Simulation summary

formula	symmetry	system	functional	relative coherence contribution to the lattice thermal conductivity at 300 K (BTE, r2SCAN, one element's mass changed) [%]	r2SCAN BTE 4ph share of heat-carrying phonon scattering at T = 300 K with mass substitution on one element [%]	mean free path above which phonons carry half of the heat at 300 K (Boltzmann transport equation, r²SCAN, altered mass for one element) [nm]	lattice thermal conductivity along the a axis at 300 K from the Boltzmann transport equation in r2SCAN with the atomic mass of one element changed [W m-1 K-1]	b-direction κ_ph at 300 K from the Peierls–Boltzmann equation at the r²SCAN level, with one element assigned a different atomic mass [W m-1 K-1]	phonon thermal conductivity in the c direction at 300 K from the BTE with r2SCAN force constants and one element assigned a different mass [W m-1 K-1]
Ag2ZnGeTeS3	Cm	temperature: 300, mass of: Ag, mass: 63.5	Boltzmann equation in r²SCAN, with Ag's mass set to 63.5	13.58	25.4	19.4	1.22	1.41	1.00
Zn2Ge2AsP3	C2	temperature: 300, mass of: As, mass: 31.0	Boltzmann equation in r²SCAN, with As's mass set to 31	0.00	9.0	446.7	38.34	34.58	38.10
cadmium germanium phosphide chalcopyrite	-	temperature: 300, mass of: Cd, mass: 65.4	Boltzmann equation in r²SCAN, with Cd's mass set to 65.4	1.00	12.0	361.0	20.57	20.57	21.33
Mg2HgZn2Se5	I-4m2	temperature: 300, mass of: Hg, mass: 112.4	Boltzmann equation in r²SCAN, with Hg's mass set to 112.4	5.00	29.0	14.8	3.39	3.39	1.20